First-principles data

When MoCl5 adsorbed on a full inhibitor layer of bis(dimethylamino)dimethylsilane (bound by SiMe2(NMe2)2 + H* → SiC4H12N* + C2H7N; 2.1 per nm²), less one molecule per cell, on amorphous SiO₂ surface with an OH density of 4.1 nm⁻² (A = 1.45 nm² per cell) is calculated with transition-state theory on optB88-vdW//r²SCAN+rVV10 (remark: not checked against measurements; a better pose may have been missed; one patch of a glass that a learned potential made; the reference layer relaxed to a lower form; the slab has a lower form; with estimated vibrations), the Arrhenius activation energy for molecular desorption (400 °C) is 0.82 eV, the base-10 logarithm of the rate constant for desorption of the intact molecule in s⁻¹ at 250 °C is 9.7, the base-10 logarithm of the rate constant for desorption of the intact molecule in s⁻¹ at 400 °C is 11.5 and the base-10 logarithm of the rate constant for desorption of the intact molecule in s⁻¹ at 550 °C is 12.6.